With PBE+D3(BJ), we obtain for rock-salt CsBr [Fm-3m] a cell volume per atom of 47.9 Å³/atom.